Simulation summary

DFT (PBEsol) run on Y5SnSi2 (I4/mcm), neutral Sn vacancy, 32-atom cell (remark: doubtful: it relaxed to a cell whose proportions differ from the given one's by over 8%) finished: density of states within about 0.4 eV of the Fermi level = 1.165 states/eV per atom
HSE06 hybrid DFT run on ordered Sn0.5Ge0.4Si0.1 (Cm, No. 8), neutral Sn-site vacancy (VSn) (site 2 of 5), 30-atom cell, from the pure elements (remark: doubtful: it includes the strain energy of another functional's geometry) finished: formation energy = 2.11 eV